First-principles data

Q: What does PBE give for the (010) surface of ordered Cd0.5Zn0.5O (Pmn21) (6.1 Å film) (remark: doubtful: it includes the strain energy of another functional's geometry)?
A: The surface energy is 1.9 J m⁻².

Task: estimate the LDA result for the (110) surface of RuGe (Pm-3m) (4.2 Å film).
Answer: surface energy 1.8 J m⁻²

Q: What does PBEsol give for the (001) surface of monoclinic GaInO3 (11.8 Å film)?
A: The surface energy is 1.4 J m⁻².

Task: estimate the r²SCAN result for the (001) surface of FeB-type SiTi (Pnma) (10.0 Å film).
Answer: surface energy 2.6 J m⁻²

Task: estimate the MS2 result for the (001) surface of GeSb (Fm-3m) (5.7 Å film) (remark: doubtful: it includes the strain energy of another functional's geometry).
Answer: surface energy 0.3 J m⁻²

Q: What does WC give for the (001) surface of rock-salt PbSe (Fm-3m) (18.5 Å film)?
A: The surface energy is 0.2 J m⁻².

Q: What does PBE give for the (001) surface of MgO6Ta2 (P42/mnm) (4.6 Å film) (remark: doubtful: it includes the strain energy of another functional's geometry)?
A: The surface energy is 2.5 J m⁻².

Task: estimate the PBE+D2 result for the (110) surface of inverse Heusler AlCoMn2 (F-43m) (8.0 Å film) (remark: doubtful: it includes the strain energy of another functional's geometry).
Answer: surface energy 3.3 J m⁻²

Task: estimate the PBE result for the (010) surface of MoTaW (Fmm2) (11.5 Å film).
Answer: surface energy 2.8 J m⁻²

Q: What does SevenNet-0 (machine-learned potential) give for the (010) surface of C2Hf3N (Immm) (9.1 Å film)?
A: The surface energy is 1.5 J m⁻².

Q: What does PET-OMat-S (machine-learned potential) give for the (110) surface of CrS2 (I-42d) (7.2 Å film)?
A: The surface energy is 0.0 J m⁻².

Task: estimate the PBEsol result for the (001) surface of C54-Si2Ti (6.4 Å film) (remark: doubtful: it includes the strain energy of another functional's geometry).
Answer: surface energy 2.2 J m⁻²

Q: What does PET-OMat-S (machine-learned potential) give for the (110) surface of antifluorite Cl6K2Pt (3.4 Å film)?
A: The surface energy is 0.1 J m⁻².

Task: estimate the PBEsol+U result for the (010) surface of S2SeZn3 (Imm2) (11.6 Å film) (remark: doubtful: it includes the strain energy of another functional's geometry).
Answer: surface energy 0.6 J m⁻²

Task: estimate the SevenNet-l3i5 (machine-learned potential) result for the (11-20) surface of MgN2Sn (R3m) (6.8 Å film).
Answer: surface energy 1.3 J m⁻²

Task: estimate the PBEsol result for the (11-20) surface of C4Si3Ta (P3m1) (7.8 Å film).
Answer: surface energy 2.4 J m⁻²